[DD-PBE0 on HSE06 geometries] sapphire (alumina), complex formed by an Y substitutional on Al and an Y substitutional on Al, q = +1, S = 1/2, approximately C1 symmetry: net spin on all the Al atoms = -0.02 electrons, net spin on all the O atoms = 1.01 electrons, net spin on all the Y atoms = 0.00 electrons